Calculations on VRuO4 (space group Cmmm, No. 65) (in the unit cell of TaRuO4) with DFT (PBEsol) yield a density of states within about 0.2 eV of the Fermi level of 0.977 states/eV per atom, a spin polarisation near the Fermi level of 46.22 % and a largest spin moment on one atom of 0.574 μB.